compound & space group & case & functional & remark & result \\
\hline
MnFe3Ni intermetallic & R3m & (11-20) face, thickness t = 6.1 Å & PBEsol & doubtful & specific surface energy 3.03 J/m² \\
double perovskite strontium aluminum tantalate & Fm-3m & As-for-Al substitution, 1-in-4 replacement & HSE06 & doubtful & computed widest DOS gap near the Fermi level EF 2.757 eV \\
In5Ga3As4Sb4 & P1 & neutral As vacancy defect (site 3 of 4), 32-site supercell & LDA & - & computed highest occupied to lowest unoccupied eigenvalue gap 0.000 eV \\
H4CoO2Br2 & C2/m & neutral Kr interstitial, 27-atom cell & SOGGA11-X & - & computed highest occupied to lowest unoccupied eigenvalue gap 6.301 eV; total spin moment per cell 9 Bohr magnetons; maximum site-projected spin moment 2.713 Bohr magnetons \\